Calculated properties

We ran optB88-vdW on rev-vdW-DF2 geometries on an ordered monolayer of the carboxylic acid C13H26O2 (R-COOH → RCOO* + ½ H2, R = dodecyl) on bare Re(0001) substrate (1-molecule cell, 5.08 molecules/nm²) (remark: not checked against measurements; noisy by about 0.05 eV) and found that its surface work function prior to functionalisation is 5.25 eV. We ran rev-vdW-DF2 on an ordered monolayer of the thiol C11H24OS (R-SH → RS* + ½ H2, R = 11-hydroxyundecyl) on bare Al(111) substrate (1-molecule cell, 3.63 molecules/nm²) (remark: not checked against measurements) and found that its surface work function prior to functionalisation is 4.27 eV. We ran r2SCAN+rVV10 on rev-vdW-DF2 geometries on an ordered monolayer of the phosphonic acid C11H23O3P (R-PO(OH)2 → RPO3H* + ½ H2, R = undec-10-enyl) on bare Ir(111) substrate (1-molecule cell, 5.24 molecules/nm²) (remark: not checked against measurements) and found that its surface work function prior to functionalisation is 5.64 eV. We ran optB88-vdW on rev-vdW-DF2 geometries on an ordered monolayer of the phosphonic acid C11H26NO3P (R-PO(OH)2 → RPO3H* + ½ H2, R = 11-aminoundecyl) on bare Rh(111) substrate (1-molecule cell, 3.22 molecules/nm²) (remark: not checked against measurements; noisy by about 0.05 eV) and found that its surface work function prior to functionalisation is 5.47 eV. When an ordered monolayer of the thiol C8H18S (R-SH → RS* + ½ H2, R = octyl) on clean NiAl(110) (2-molecule cell, 3.46 molecules/nm²) is calculated with optB88-vdW on rev-vdW-DF2 geometries (remark: not checked against measurements; noisy by about 0.05 eV), the surface work function prior to functionalisation is 4.89 eV. When an ordered monolayer of the phosphonic acid C6H7O3P (R-PO(OH)2 → RPO3* + H2, R = phenyl) on bare Ta(110) substrate (2-molecule cell, 5.21 molecules/nm²) is calculated with optB88-vdW on rev-vdW-DF2 geometries (remark: not checked against measurements; noisy by about 0.05 eV), the surface work function prior to functionalisation is 4.99 eV. We ran optB88-vdW on rev-vdW-DF2 geometries on an ordered monolayer of the phosphonic acid C11H25O3P (R-PO(OH)2 → RPO3H* + ½ H2, R = undecyl) on bare Ag(111) substrate (1-molecule cell, 3.47 molecules/nm²) (remark: not checked against measurements; noisy by about 0.05 eV) and found that its surface work function prior to functionalisation is 4.82 eV. We ran BEEF-vdW on rev-vdW-DF2 geometries on an ordered monolayer of the thiol C12H26S (R-SH → RS* + ½ H2, R = dodecyl) on unpassivated tetragonal W₂N(001) slab with the β-Mo₂N structure (1-molecule cell, 5.46 molecules/nm²) (remark: not checked against measurements) and found that its surface work function prior to functionalisation is 4.18 eV. When an ordered monolayer of the thiol C6H5F9S (R-SH → RS* + ½ H2, R = 1H,1H,2H,2H-perfluorohexyl) on bare Ru(0001) substrate (1-molecule cell, 2.27 molecules/nm²) is calculated with optB88-vdW on rev-vdW-DF2 geometries (remark: not checked against measurements; noisy by about 0.05 eV), the surface work function prior to functionalisation is 5.32 eV. We ran optB88-vdW on rev-vdW-DF2 geometries on an ordered monolayer of the amine C18H39N (R-NH2 → RNH2*, R = octadecyl) on clean RuAl(110) (1-molecule cell, 3.99 molecules/nm²) (remark: not checked against measurements; r2SCAN+rVV10's magnetism here may be an artefact; noisy by about 0.05 eV) and found that its surface work function prior to functionalisation is 4.92 eV. When an ordered monolayer of C6H6O (R-OH → RO* + ½ H2, R = phenyl) on bare W(110) substrate (1-molecule cell, 3.54 molecules/nm²) is calculated with optB88-vdW on rev-vdW-DF2 geometries (remark: not checked against measurements; noisy by about 0.05 eV), the surface work function prior to functionalisation is 5.05 eV. When an ordered monolayer of the phosphonic acid C8H19O3P (R-PO(OH)2 → RPO3H* + ½ H2, R = octyl) on bare Ti(0001) substrate (1-molecule cell, 4.49 molecules/nm²) is calculated with optB88-vdW on rev-vdW-DF2 geometries (remark: not checked against measurements; r2SCAN+rVV10's magnetism here may be an artefact; noisy by about 0.05 eV), the surface work function prior to functionalisation is 4.58 eV.